DFT results

hydroxylated monoclinic ZrO2(-111), with 4.5 bridging OH per nm², reaction O-H* + O-Zr(NMe2)3* → (O)2Zr(NMe2)2* + HNMe2 (later ligand exchange; following O-H* + Zr(NMe2)4 → O-Zr(NMe2)3* + HNMe2; the grafted Zr is bonded to two O of the surface), 1.33 nm² cell
functional: rev-vdW-DF2//r2SCAN+rVV10
remark: not checked against measurements
E$_{rxn}$ to the isolated products, best site sampled: 0.71 eV
ΔE$_{r}$ to the adsorbed product state, prior to desorption: 0.47 eV

hydrogen interstitial (H_i) in amorphous In-Zn oxide with In:Zn = 1:2, sample #2, 156 atoms
functional: HSE06 + transition-state theory with r2SCAN prefactors
remark: a learned potential made the glass; the activation energy is too high, to judge by measurements; corrected for the glass's own relaxation
log10 D (cm²/s) at 100 °C, q = +1: -19.3
log10 D (cm²/s) at 200 °C, q = +1: -15.5
log10 D (cm²/s) at 300 °C, q = +1: -13.0
log10 D (cm²/s) at 400 °C, q = +1: -11.3